Calculated properties

1. indium gallium oxide (amorphous, 3 In per 1 Ga), O atom (neighbours Ga at 1.85 Å (which has 4 O), In at 2.14 Å (5 O), In at 2.18 Å (5 O); 2.61 Å from the defect) at an O vacancy (charge 0; the missing O was bonded to 3 In and 1 Ga; nearest metals In at 1.5 Å, In at 2.4 Å, Ga at 2.5 Å, In at 2.6 Å and In at 2.8 Å): r2SCAN with half a core hole (remark: such values missed their lab check; a learned potential made the glass; it may ionize in a larger cell; includes a lasting rearrangement of the glass) shift of the onset of the O K-edge absorption (relative to the same atom without the defect) -0.03 eV, shift of the centroid of the O K-edge absorption (relative to the same atom without the defect) -0.18 eV
2. amorphous In-Ga-Zn oxide (In:Ga:Zn = 2:3:1), O atom (of a hydroxyl; neighbours Ga at 1.97 Å (which has 5 O), Ga at 1.97 Å (5 O); H at 0.974 Å; 0.97 Å from the defect) at interstitial H (charge +1; as a hydroxyl; nearest metals Ga at 2.4 Å, Ga at 2.5 Å, Ga at 2.9 Å, Ga at 2.9 Å and In at 3.4 Å): LAK with a full core hole on r2SCAN geometries (remark: such values missed their lab check; a learned potential made the glass) shift of the onset of the O K-edge absorption (relative to the same atom without the defect) 1.80 eV, shift of the centroid of the O K-edge absorption (relative to the same atom without the defect) 0.81 eV
3. amorphous multicomponent oxide with In, Ga and Zn cations in a mole ratio of 3:2:1, O atom (neighbours In at 2.02 Å (which has 4 O), In at 2.07 Å (5 O), In at 2.19 Å (5 O); 2.58 Å from the defect) at an O vacancy (charge +2; the missing O was bonded to 4 In; nearest metals In at 2.3 Å, In at 2.5 Å, In at 2.6 Å, In at 2.9 Å and In at 3.2 Å): r2SCAN with a full core hole (remark: such values missed their lab check; a learned potential made the glass) shift of the onset of the O K-edge absorption (relative to the same atom without the defect) -0.62 eV, shift of the centroid of the O K-edge absorption (relative to the same atom without the defect) -0.09 eV
4. amorphous In-Ga-Zn oxide (In:Ga:Zn = 5:1:6), O atom (of a hydroxyl; neighbours Zn at 1.98 Å (which has 4 O), Zn at 2.00 Å (4 O), In at 2.20 Å (5 O); H at 1.007 Å; 1.01 Å from the defect) at interstitial H (charge +1; as a hydroxyl; nearest metals Zn at 2.4 Å, Zn at 2.4 Å, In at 2.6 Å, Ga at 2.7 Å and In at 2.9 Å): r2SCAN with half a core hole (remark: such values missed their lab check; a learned potential made the glass) shift of the onset of the O K-edge absorption (relative to the same atom without the defect) 2.29 eV, shift of the centroid of the O K-edge absorption (relative to the same atom without the defect) 1.47 eV
5. gallium zinc oxide (amorphous, 2 Ga per 1 Zn), O atom (neighbours Ga at 1.83 Å (which has 4 O), Ga at 1.88 Å (5 O), Ga at 1.91 Å (4 O); 3.2 Å from the defect) at an O vacancy (charge 0; the missing O was bonded to 2 Ga and 1 Zn; nearest metals Ga at 1.5 Å, Ga at 1.6 Å, Zn at 3.3 Å, Ga at 3.3 Å and Ga at 3.5 Å): LAK with a full core hole on r2SCAN geometries (remark: such values missed their lab check; a learned potential made the glass) shift of the onset of the O K-edge absorption (relative to the same atom without the defect) -0.03 eV, shift of the centroid of the O K-edge absorption (relative to the same atom without the defect) 0.24 eV
6. amorphous multicomponent oxide with In, Ga and Zn cations in a mole ratio of 3:1:2, O atom (neighbours Ga at 1.92 Å (which has 5 O), Zn at 2.07 Å (4 O), In at 2.12 Å (4 O), Zn at 2.25 Å (5 O); 3.31 Å from the defect) at an O vacancy (charge 0; the missing O was bonded to 3 In; nearest metals In at 1.9 Å, In at 1.9 Å, In at 2.3 Å, Zn at 3.5 Å and Zn at 3.5 Å): LAK with a full core hole on r2SCAN geometries (remark: such values missed their lab check; a learned potential made the glass) shift of the onset of the O K-edge absorption (relative to the same atom without the defect) -0.64 eV, shift of the centroid of the O K-edge absorption (relative to the same atom without the defect) 0.06 eV
7. low-density amorphous InGaZnO4 (5.24 g/cm³), O atom (neighbours Ga at 1.84 Å (which has 4 O), Ga at 1.97 Å (5 O), Zn at 2.03 Å (5 O), In at 2.64 Å (5 O); 2.25 Å from the defect) at an O vacancy (charge +2; the missing O was bonded to 1 In and 2 Ga; nearest metals Ga at 2.0 Å, In at 2.6 Å, Zn at 2.8 Å, Ga at 2.8 Å and Ga at 3.2 Å): r2SCAN with a full core hole (remark: such values missed their lab check; a learned potential made the glass; includes a lasting rearrangement of the glass) shift of the onset of the O K-edge absorption (relative to the same atom without the defect) -0.18 eV, shift of the centroid of the O K-edge absorption (relative to the same atom without the defect) -0.16 eV
8. amorphous In-Ga-Zn oxide (In:Ga:Zn = 1:4:1), hydroxyl's O at interstitial H (charge +1): r2SCAN with half a core hole (remark: such values missed their lab check; a learned potential made the glass; some sites include a lasting rearrangement of the glass) shift of the onset of the O K-edge absorption (relative to the same atom without the defect, mean over 32 sites) 1.99 eV, shift of the onset of the O K-edge absorption (relative to the same atom without the defect, lowest of 32 sites) 1.18 eV, shift of the onset of the O K-edge absorption (relative to the same atom without the defect, highest of 32 sites) 2.60 eV, scatter (1σ) of the shift of the onset of the O K-edge absorption (over 32 sites) 0.39 eV, shift of the onset of the O K-edge absorption (relative to the same atom without the defect, mean over the 7 sites where it's bonded to 2 Ga) 1.78 eV, shift of the onset of the O K-edge absorption (relative to the same atom without the defect, mean over the 6 sites where it's bonded to 1 Ga and 1 Zn) 2.12 eV